{"compound": "Bi2NPSr4", "space_group": "Amm2, No. 38", "method": "DFT (PBE)", "volume per atom [A^3/atom]": 31}
{"compound": "low clinoenstatite MgO3Si", "system": "(010) plane strained biaxially by -1.6%", "method": "DFT (PBEsol)", "computed band gap [eV]": 4.8, "lab value": "unstrained MgO3Si (enstatite, Pbca): band gap 8.8 eV (300 K, normal-incidence specular reflectance)"}
{"compound": "Ge5Se2SnTe4", "space_group": "Cm, No. 8", "system": "uniaxial [001] strain of -2%", "method": "DFT (PBE)", "a [angstrom]": 14.17, "length of lattice vector b [angstrom]": 4.176, "lattice constant c [angstrom]": 11.85, "crystallographic density Dx [g/cm^3]": 5.928, "average distance from each atom to its closest neighbor [angstrom]": 2.778, "distance from tin to the closest atom in its first coordination shell [angstrom]": 2.831}
{"compound": "ordered In0.5Ga0.5N", "space_group": "P-4m2, No. 115", "method": "r2SCAN meta-GGA", "volume per atom [A^3/atom]": 13}